Calculated properties

Crystal & Case & Theory & Remark & Adsorption energy E$_{ads}$ of the reactant (negative = exothermic) [eV] & E(separated products) − E(separated reactants) [eV] & Reaction energy ΔE from non-interacting reactants to adsorbed products, desorption not included [eV] & Desorption energy E$_{des}$ of the gaseous product [eV] \\
\hline
hydroxylated α-cristobalite SiO$_2$(101) (single silanols, 4.9 OH/nm²) & reaction O-Si(SiCl3)Cl2* + H2O2 → O-Si(SiCl3)Cl(OOH)* + HCl (co-reactant's ligand exchange; following O-H* + Si2Cl6 → O-Si(SiCl3)Cl2* + HCl; the grafted Si is bonded to one O of the surface; SiCl3 = trichlorosilyl), 1.63 nm² supercell & HSE06-D3(BJ)//r2SCAN+rVV10 with a ωB97M-V cluster correction & not checked against measurements & -0.61 & -0.05 & -0.39 & 0.34 \\